Calculated properties

Within r2SCAN meta-GGA, beryllium impurity atoms dissolved in molybdenum phosphide [P-6m2, #187] (chemical potentials bounded by the elemental phases or spontaneous vacancy formation, competing compounds not considered) (remark: this method missed its lab check; this route is in doubt) is found to have an equilibrium activation energy Q for diffusion via Mo vacancies in the Mo-rich limit, measured from its lowest-energy site of 8.46 eV and an equilibrium activation energy for diffusion by the Mo vacancy mechanism, relative to its most stable site (P-rich limit) of 4.65 eV.
Within RPBE on r2SCAN geometries, dissolved Ni in MoC [P-6m2] (rich limits set by the pure elements or spontaneous vacancies, ignoring other compounds) (remark: the same calculation in r2SCAN missed its lab check) is found to have an equilibrium activation energy Q for diffusion via Mo vacancies in the Mo-rich limit, measured from its lowest-energy site of 7.88 eV, an equilibrium activation energy for diffusion by the C vacancy mechanism, relative to its most stable site (Mo-rich limit) of 4.30 eV, an equilibrium activation energy for diffusion by the Mo vacancy mechanism, relative to its most stable site (C-rich limit) of 7.51 eV and an equilibrium activation energy Q for diffusion via C vacancies in the C-rich limit, measured from its lowest-energy site of 5.41 eV.
Within r2SCAN meta-GGA, zirconium impurity atoms dissolved in trimolybdenum silicide [Pm-3n, #223] (chemical potentials bounded by the elemental phases or spontaneous vacancy formation, competing compounds not considered) (remark: this method missed its lab check) is found to have an equilibrium activation energy Q for diffusion via Mo vacancies in the Mo-rich limit, measured from its lowest-energy site of 5.31 eV and an equilibrium activation energy for diffusion by the Mo vacancy mechanism, relative to its most stable site (Si-rich limit) of 4.87 eV.
Within optB86b-vdW on r2SCAN geometries, iridium impurity atoms dissolved in dimolybdenum carbide [Pbcn, #60] (chemical potentials bounded by the elemental phases or spontaneous vacancy formation, competing compounds not considered) (remark: the same calculation in r2SCAN missed its lab check) is found to have an equilibrium activation energy Q for diffusion via Mo vacancies in the Mo-rich limit, measured from its lowest-energy site of 5.03 eV and an equilibrium activation energy for diffusion by the Mo vacancy mechanism, relative to its most stable site (C-rich limit) of 4.75 eV.
Iron impurity atoms dissolved in molybdenum disilicide [I4/mmm, #139] (chemical potentials bounded by the elemental phases or spontaneous vacancy formation, competing compounds not considered) was studied in optB86b-vdW on r2SCAN geometries (remark: the same calculation in r2SCAN missed its lab check; may not be converged with the cell's size; this route is in doubt), where its equilibrium activation energy Q for diffusion via Mo vacancies in the Mo-rich limit, measured from its lowest-energy site equals 9.36 eV and its equilibrium activation energy for diffusion by the Mo vacancy mechanism, relative to its most stable site (Si-rich limit) equals 7.94 eV.
Within RPBE on r2SCAN geometries, nickel impurity atoms dissolved in AlMo3 [Pm-3n, #223] (chemical potentials bounded by the elemental phases or spontaneous vacancy formation, competing compounds not considered) (remark: the same calculation in r2SCAN missed its lab check; this route is in doubt) is found to have an equilibrium activation energy Q for diffusion via Mo vacancies in the Mo-rich limit, measured from its lowest-energy site of 6.17 eV and an equilibrium activation energy for diffusion by the Mo vacancy mechanism, relative to its most stable site (Al-rich limit) of 4.98 eV.